Computed values

Calculations on Ti:Hf0.5Zr0.5O2 in the antipolar Pbca phase, 6.25 cation% Ti (+1% biaxial strain relative to the polar phase's (001) plane, lowest-energy orientation for this phase, one Hf15Zr15Ti2O64 SQS cell) with r²SCAN+rVV10 yield a mean net Bader charge of Ti of 2.35 e, a mean net Bader charge of Hf of 2.73 e, a mean net Bader charge of Zr of 2.69 e and a mean net Bader charge of O of -1.34 e.

Calculations on polar orthorhombic (Pca21) HfO2 with Ti on 6.25% of the cation sites ((111) film at +2% biaxial strain, one quasi-random Hf30Ti2O64 cell) with r²SCAN+rVV10 yield a mean net Bader charge of Ti of 2.36 e, a mean net Bader charge of Hf of 2.73 e and a mean net Bader charge of O of -1.35 e.

Calculations on P42/nmc tetragonal ZrO2 containing 6.25% titanium on the metal sites (-1% biaxial strain relative to the polar phase's (111) plane, lowest-energy orientation for this phase, one Zr30Ti2O64 SQS cell) with r²SCAN+rVV10 yield a mean net Bader charge of Ti of 2.33 e, a mean net Bader charge of Zr of 2.70 e and a mean net Bader charge of O of -1.34 e.

Calculations on ZrO2:Ti (Pca2₁, Ti on 12.5% of cation sites) ((111) layer biaxially strained by 0%, one Zr28Ti4O64 quasirandom cell, no configurational averaging) with r²SCAN+rVV10 yield a mean net Bader charge of Ti of 2.36 e, a mean net Bader charge of Zr of 2.69 e and a mean net Bader charge of O of -1.32 e.

Calculations on P42/nmc tetragonal Hf0.5Zr0.5O2 containing 6.25% titanium on the metal sites (fully relaxed, single Hf15Zr15Ti2O64 SQS) with r²SCAN+rVV10 yield a mean net Bader charge of Ti of 2.33 e, a mean net Bader charge of Hf of 2.74 e, a mean net Bader charge of Zr of 2.70 e and a mean net Bader charge of O of -1.35 e.